Q: What does revTPSS give for CdO (space group R3m)?
A: The enthalpy of formation is -0.93 eV per atom.
When CdO (monteponite, Fm-3m) is measured, the formation enthalpy is -1.3388 eV/atom.

Q: What does LDA give for PbBaSSe (space group R3m)?
A: The enthalpy of formation is -1.33 eV per atom.